DFT results

At the r2SCAN meta-GGA level, SiBr₃F in Pnma, no. 62 shows a density of 2.85 g/cm³, an energy above competing phases of 17 meV/atom and a cohesive energy of 3.42 eV/atom.